First-principles data

When orthorhombic Pt2Ir2Sr4C3N [Fmmm] is calculated with DFT (PBEsol), the formation energy is -0.3 eV/atom. We ran rev-vdW-DF2 on tetragonal GaIn3N4 [P-4m2] (remark: doubtful: it includes the strain energy of another functional's geometry) and found that its formation energy is -0.1 eV/atom. When orthorhombic SnGe8Pb3 [Pmm2] is calculated with DFT (PBEsol), the formation energy is 0.2 eV/atom. When rhombohedral GaIn4N2Sb3 [R3m] is calculated with DFT-LDA (remark: doubtful: it includes the strain energy of another functional's geometry), the formation energy is 0.2 eV/atom. We ran OFR2 on Hf2NbIn [P4/mmm] and found that its formation energy is -0.2 eV/atom. When orthorhombic Pb2Fe [Fmmm] is calculated with BLYP, the formation energy is 0.3 eV/atom. We ran DFT (PBEsol) on tetragonal TaHfSi2 [P4/mmm] and found that its formation energy is -0.3 eV/atom. When monoclinic Sn2ReHfS8 [C2/m] is calculated with PET-MAD-S 1.6 (machine-learned potential), the formation energy is -0.8 eV/atom. We ran PET-OMat-S (machine-learned potential) on tetragonal ScCuBe2Te4 [I-42m] and found that its formation energy is -0.5 eV/atom. When InAl3P4 [P3m1] is calculated with DFT-LDA, the formation energy is -0.5 eV/atom. We ran DFT-LDA on monoclinic Nb2SnO6 [C2/c] and found that its formation energy is -2.9 eV/atom. We ran r2SCAN meta-GGA on TaNi6Zn [P-6m2] and found that its formation energy is -0.2 eV/atom.